Crystal  Symmetry  Case  experiment  Method  Remark  Result
Co$_2$Ni$_2$Cu$_3$  #44  under 16 GPa pressure  -  DFT (PBEsol)  -  magnetization M 0.57 μ_B/atom
PtSn$_2$Ta$_2$S$_{10}$  #164  -  -  DFT-LDA  -  electronic DOS in a window of about ±0.4 eV centered on the Fermi energy 0.253 states/eV per atom
Co$_2$GaGe  #225  ε = +2.25% along [111], all other strain components zero  -  SCAN+rVV10  -  electronic DOS in a window of about ±0.2 eV centered on the Fermi energy 0.327 states/eV per atom; mean magnitude of the group velocity on the Fermi surface 6.005 10⁵ m/s; spin polarisation near the Fermi level 16.54 %; maximum spin magnetic moment on a single atom 0.834 μ_B
NiCuAl2  Imm2  +3% biaxial strain in the (001) plane  -  DFT (r2SCAN)  -  electronic DOS in a window of about ±0.2 eV centered on the Fermi energy 0.384 states/eV per atom; mean magnitude of the group velocity on the Fermi surface 6.598 10⁵ m/s; average in-plane stress (σ$_{xx}$ + σ$_{yy}$)/2 (tensile > 0) 7.139 GPa
Cs$_2$NaSbClF$_5$  #107  -  -  mBJ  -  conduction-band effective mass 4.28 mₑ
V$_3$Cr$_4$Si  #47  -  -  MACE-MPA-0 (machine-learned potential)  -  Hill shear modulus 93.86 GPa; isotropic Young's modulus in the Voigt–Reuss–Hill (VRH) scheme 246.7 GPa; ν$_H$ 0.314; longitudinal wave velocity of the polycrystalline aggregate 7.261 km/s; polycrystalline shear wave velocity 3.779 km/s; θ$_D$ from the mean sound velocity 545.7 K
Nb$_3$SnS$_5$Se$_3$  #156  -  -  hybrid DFT (HSE06)  doubtful: it includes the strain energy of another functional's geometry  formation energy per atom -0.82 eV/atom
AgCd$_2$AlSe$_4$  #121  -  -  PET-MAD-S 1.6+D3(BJ) (machine-learned potential)  -  V/N 26.2 Å³ per atom
KSrSb  #129  -  -  DFT-LDA  -  conduction-band effective mass 0.23 mₑ
Fe$_3$CoPt$_2$Ni$_2$  #47  -0.75% uniaxial deformation along [100]  -  DFT (PBEsol)  -  a-axis lattice constant 3.626 Å; b lattice parameter 3.681 Å; c lattice constant 7.191 Å; theoretical density 12.70 g/cm^3; average nearest-neighbor distance 2.546 Å; smallest first-neighbour distance of iron 2.532 Å
In$_3$GaS$_4$Te$_2$  #8  under 1.5 GPa pressure  -  DFT (r2SCAN)  -  distance from Te to its farthest first-shell neighbor 2.764 Å; volume change -5.771 %
orthorhombic-II HfO$_2$  -  +3% (001) biaxial strain, out-of-plane dimension fixed  unstrained HfO2 (phase not stated): smallest direct gap 5.9 eV  hybrid DFT (HSE06)  -  calculated smallest direct gap 4.959 eV